crystal	symmetry	system	functional	result
In$_6$SbAs$_2$P$_3$	P31m	(0001) biaxial strain, ε = -1%	DFT-PBE	perpendicular strain ε$_⊥$ along the (0001) normal 0.521 %
MnMg$_3$O$_4$	C2/m	-	hybrid DFT (HSE06)	net magnetic moment μ 0.00 μ_B/atom
Nb$_2$TaN$_3$	P$\bar{6}$m2	-	DFT (LDA)	cell volume per atom 10.4 Å³ per atom
NbScC$_2$	R$\bar{3}$m	-	MACE-MPA-0 (machine-learned potential)	B$_0$ 218 GPa